DFT results

Compound & Symmetry & Case & Functional & Result \\
\hline
NbSi$_2$ & P3$_1$12 & neutral $\mathrm{N_{i}}$ center, 27-atom cell & WC & density of states within about 0.4 eV of the Fermi level 0.298 states/eV per atom \\
ScNi2Sb & Fm-3m & - & revTPSS & density of states within about 0.4 eV of the Fermi level 0.466 states/eV per atom \\
Co$_3$Ni$_3$In$_2$ & Amm2 & neutral $\mathrm{In_{Ni}}$ center (site 1 of 2), 32-atom cell & r2SCAN & density of states within about 0.4 eV of the Fermi level 0.811 states/eV per atom; spin polarisation near the Fermi level -51.44 %; largest spin moment on one atom 1.944 μB \\
La$_8$Ge$_5$As & I$\bar{4}$ & neutral $\mathrm{As_{Ge}}$ center (site 1 of 2), 28-atom cell & r2SCAN & density of states within about 0.4 eV of the Fermi level 0.677 states/eV per atom \\
D022 NbAl$_3$ & - & neutral $\mathrm{Al_{Nb}}$ center, 36-atom cell & MN15-L & density of states within about 0.4 eV of the Fermi level 0.236 states/eV per atom \\
ScZr2Au6 & C2/m & neutral Sc-on-Zr antisite, 27-atom cell & HSE06 & density of states within about 0.4 eV of the Fermi level 0.319 states/eV per atom \\
Nb$_2$Sn$_2$Te$_5$SSe$_2$ & Cm & - & r²SCAN-L & density of states within about 0.4 eV of the Fermi level 0.397 states/eV per atom \\
Y$_3$VPd$_{12}$ & P4/mmm & neutral $\mathrm{Va_{Pd}}$ center (site 1 of 5), 32-atom cell & r²SCAN+D3(BJ) & density of states within about 0.4 eV of the Fermi level 0.463 states/eV per atom \\
TiIr$_3$ & P6$_3$/mmc & - & r2SCAN & density of states within about 0.4 eV of the Fermi level 0.749 states/eV per atom \\
ZrNbAlC & P6$_3$mc & $\mathrm{Ta_{Nb}}$ center, 1 in 8 & r2SCAN & density of states within about 0.4 eV of the Fermi level 0.336 states/eV per atom \\
Sc$_2$AuAl$_3$ & R$\bar{3}$m & $\mathrm{In_{Au}}$ center, 1 in 8 & HSE06 & density of states within about 0.4 eV of the Fermi level 0.542 states/eV per atom \\
HfRuGe & Cc & $\mathrm{As_{Ge}}$ center (next to 3 Hf and 6 Ru), 1 in 12 & r2SCAN & density of states within about 0.4 eV of the Fermi level 0.323 states/eV per atom \\